First-principles data

- LiCuSi2B12 (space group C2/m, monoclinic): r²SCAN calculated bandgap energy 1.48 eV
- Nb12WC13 (space group R-3, rhombohedral): r²SCAN mass density 8.31 g/cm3, energy relative to competing phases 38 meV/atom, E_coh per atom 7.65 eV atom⁻¹, DOS at E_F 0.36 per eV per atom
- BaO(0001) slab (space group P63/mmc, hexagonal): r2SCAN+rVV10 valence band maximum below the vacuum level 3.16 eV [lab value: BaO (Fm-3m): ionisation energy = 5 eV (photoemission threshold)]
- Sr2MgHfO5 (space group Ima2, orthorhombic): r²SCAN magnetic moment per atom 0.00 μB/atom
- Cu13O7 (space group P-1): r2SCAN+U+rVV10 mean atomic volume 12.5 A^3/atom
- MgScInSe4 (space group Imma, orthorhombic): DD-r2SCANH with spin-orbit coupling E_g^dir − E_g (DD-r2SCANH) 0.00 eV
- LiCu3AlSbO6(110) slab (space group C2, monoclinic): r²SCAN (remark: may be polar) surface energy 1.14 J/m2
- Al(SO4)F (space group P-1): r²SCAN magnetic moment per atom 0.00 μB/atom
- SrY6TcSi8O28 (space group P1, triclinic): r²SCAN mean atomic volume 12.8 A^3/atom
- half-Heusler ScNiSb (space group F-43m): r²SCAN mean atomic volume 18.7 A^3/atom
- TiFeSb (space group P42/mmc), (110) surface: r²SCAN work function 3.67 eV
- Ag3TaTe3Se (space group Pmn21, orthorhombic): r²SCAN magnetic moment per atom 0.00 μB/atom